DFT results

Q: What does r²SCAN give for LiCaBi in P6₃/mmc?
A: The calculated smallest direct gap is 1.145 eV.

Task: estimate the HLE16 result for NiSeBr in C2/m (constrained to the PdSeBr lattice).
Answer: calculated smallest direct gap 0.544 eV

Task: estimate the LDA result for HgB₂GeO₆ in R-3 ((11-20) biaxial strain, ε = -2.25%).
Answer: calculated smallest direct gap 2.482 eV

Q: What does HSE03 give for C6H7NO3 in P21/m (at 6 GPa)?
A: The calculated smallest direct gap is 3.694 eV and the hole mass (harmonic mean over directions) is 1.629 m_e.